We ran PBEsol on BaCuGeN (space group P4/nmm, #129) and found that its net magnetization is 0.00 μ_B/atom.
When LaScGe3 (space group P63/mmc, #194) is calculated with PBEsol, the net magnetization is 0.00 μ_B/atom.
We ran r2SCAN on Hf2TaNbC4 (space group I-4m2, #119) and found that its net magnetization is 0.00 μ_B/atom.
We ran r²SCAN+rVV10 on ordered In0.5Ga0.5I2 (space group Pnna, #52) and found that its net magnetization is 0.00 μ_B/atom.
We ran r2SCAN on Ca2Mg2ThGe3O12 (space group Ibca) and found that its net magnetization is 0.00 μ_B/atom.
We ran r2SCAN on CaGa4O7 (space group P21/m, #11) and found that its net magnetization is 0.00 μ_B/atom.
We ran r²SCAN+rVV10 on AgBi3 (space group Imm2, #44) and found that its net magnetization is 0.00 μ_B/atom.
When Rb2La5In2Te6 (space group P-3m1, #164) is calculated with r²SCAN+rVV10, the net magnetization is 0.00 μ_B/atom.
When MoO3 (space group C2/c, #15) is calculated with r2SCAN, the net magnetization is 0.00 μ_B/atom.
When Cr2TiO5 (space group P-1, #2) is calculated with r²SCAN+U, the net magnetization is 0.00 μ_B/atom.
When CeNiRhAs2 (space group P4/nmm, #129) is calculated with r2SCAN, the net magnetization is 0.05 μ_B/atom.
We ran r²SCANh on Pb8Ti15TcO39N (space group Cm, #8) and found that its net magnetization is 0.00 μ_B/atom.